rutile (TiO2), Ag_Ti, total magnetic moment 0 μB for q = +1 and 1 μB for q = 0
functional: r²SCAN
remark: the same atoms are lower as another defect; depends on the cell's size; the host also self-traps holes; such barriers missed their lab check, and real ones can be far lower
classical barrier for hole capture at charge state 0 (configuration-coordinate diagram): 0.07 eV
Marcus activation energy for hole capture by the defect in charge state 0: 0.07 eV

wurtzite GaN with Mg on 4.17% of the cation sites and Hf on 4.17% of the cation sites, stress-free, one quasi-random Ga44Mg2Hf2N48 cell, lowest unconstrained path found for polarization reversal in 48 formula units
functional: LDA
remark: not checked against measurements
ΔE_sw (switching barrier): 114.6 meV per formula unit

gas-phase reaction Ti(OMe)4 → TiH(OMe)3 + HCHO
functional: PBE0-D3(BJ)
absolute value of the TS imaginary frequency: 125 cm⁻¹
d(C-H) of the breaking bond in the transition state: 2.027 angstrom
d(Ti-O) of the breaking bond in the transition state: 2.764 angstrom
r‡(Ti···H), forming: 1.741 angstrom

diamond cubic Si, N_Si, most stable geometry for each charge state
functional: HSE
(-/0) defect level above the top of the valence band: 0.91 eV
dε(0/-1)/dP, referenced to the VBM: -18 meV/GPa
linear pressure coefficient of E_CBM − ε(0/-1): 1 meV/GPa

amorphous InGaZnO4 of low density (4.75 g/cm³), Ga atom (bonded to 4 O at 1.81 to 1.95 Å), defect-free, quenched sample 1
functional: LAK on r2SCAN geometries
remark: such values missed their lab check; a learned potential made the glass
⁷¹Ga C_Q: 24.9 MHz

clean NiSi(010) slab (Miller indices referred to the Pnma cell with b shortest), Cl atom (bonded to Zr, and to 2 Ni of the surface) of intact adsorbed ZrCl4, surface coverage 0.89 nm⁻²
functional: r2SCAN on r2SCAN+rVV10 geometries
remark: the thin slab distorts; the surface is metastable, as it has a lower form; a bond of the surface opens
net Bader charge of the chlorine atom in the ground state: -0.58 e
Cl Bader charge (core-hole state, incl. hole charge): -0.08 e
Bader electrons gained by the adsorbate upon core-hole creation (overestimates the charge transfer): 0.63

gaseous WCl3(NH2)⁺, doublet, cation of: amidotrichlorotungsten
functional: ωB97X-D3(BJ)
shortest distance from the central tungsten atom to a ligand chlorine atom: 2.188 angstrom
longest W(center)–Cl(ligand) distance: 2.194 angstrom
d(W–N): 1.864 angstrom
min ∠Cl-W-Cl: 110 °
max. bond angle Cl-W-Cl: 117 °
Cl–W–N interatomic angle: 106 °

polar o-phase (Pca21) ZrO2 containing uncompensated O vacancies at a site concentration of 1.56%, (111) film under 0% biaxial epitaxial strain, Zr32O63 cell
functional: r2SCAN+rVV10
mean Bader charge on Zr atoms: 2.65 e
mean Bader charge on O atoms: -1.35 e

CH3CCH on a C54 TiSi2(131) surface terminated by both Si and Ti atoms (indexed with a < b < c)
functional: r2SCAN+rVV10//rev-vdW-DF2
remark: the same calculation in rev-vdW-DF2 missed its lab check on binding energies
harmonic free energy of adsorption at 10 Pa and 200 °C: -1.62 eV
harmonic free energy of adsorption at 10 Pa and 300 °C: -1.35 eV
harmonic free energy of adsorption at 10 Pa and 400 °C: -1.07 eV

monoclinic Ga2O3, Pt_Ga, 6-fold O-coordinated Ga site, mean distance 2.00 Å, total magnetic moment 0 μB for q = +1 and 1 μB for q = 0
functional: HISS
configuration coordinate displacement ΔQ for the +1/0 transition: 2.33 amu^½ Å
max. atomic displacement, +1/0: 0.28 angstrom

single Re atom on suspended single-layer 1H-MoS2 with one V_S in the top face
functional: rev-vdW-DF2 on r2SCAN+rVV10 geometries
remark: the same calculation in r2SCAN+rVV10 missed its lab check; a lower state that displaces an atom of the sheet isn't counted
ΔE at the most stable site, relative to an adatom on the defect-free sheet: -2.73 eV

amorphous-phase GeO2, reaction Ge-O + HF → Ge-F + H-O of one molecule with one Ge-O bond, in the reactant complex for cleavage of one typical Ge–O bond (length 1.75 Å, Ge–O–Ge angle 132°, Ge center bound to 4 O, departing O to 2 Ge)
functional: r2SCAN+rVV10
remark: a learned potential made the glass
Bader charge on the attacked Ge atom: 2.50 e
partial charge (Bader) on the leaving O: -1.26 e
Bader charge on the F atom of the molecule: -0.79 e
QTAIM charge of the transferred H atom: 0.76 e